First-principles data

We ran transition-state theory on RPBE//r²SCAN+rVV10 on the reaction Si2H6(g) → SiH3* + SiH3* (dissociative adsorption; the two halves go to the two atoms of one dimer) at whichever two nearby dimer atoms give the lowest path (bare Ge and bare Ge) on clean Ge(001)-2×1, strained by −1.5% in its plane (2.48 nm² cell) (remark: r2SCAN+rVV10 missed its lab check on barriers) and found that its log10 of the rate of crossing the barrier in s⁻¹ (from the gas at 1 Torr, per free site, 300 °C) is -8.5, its log10 of the rate of crossing the barrier in s⁻¹ (from the gas at 1 Torr, per free site, 400 °C) is -7.0 and its log10 of the rate of crossing the barrier in s⁻¹ (from the gas at 1 Torr, per free site, 500 °C) is -5.8. When the reaction SiH3CH3(g) → SiH3* + CH3* (dissociative adsorption) at two neighbouring rebonded atoms at a step's foot (bare Si and bare Si) on Si(001)-(2×1):H surface with SB steps of the rebonded type, bare only at the reaction site (4.73 nm² surface cell) is calculated with transition-state theory on HSE06-D3(BJ)//r²SCAN+rVV10 (remark: r2SCAN+rVV10 missed its lab check on barriers), the log10 of the rate of crossing the barrier in s⁻¹ (from the gas at 1 Torr, per free site, 400 °C) is -2.6, the log10 of the rate of crossing the barrier in s⁻¹ (from the gas at 1 Torr, per free site, 600 °C) is -1.6, the log10 of the rate of crossing the barrier in s⁻¹ (from the gas at 1 Torr, per free site, 800 °C) is -0.9, the log10 of the rate of crossing the barrier in s⁻¹ (from the gas at 1 Torr, per free site, 1000 °C) is -0.4, the log10 of the rate constant of crossing the barrier in s⁻¹ (from the adsorbed state, 400 °C) is 4.0 and the log10 of the rate constant of crossing the barrier in s⁻¹ (from the adsorbed state, 600 °C) is 5.5.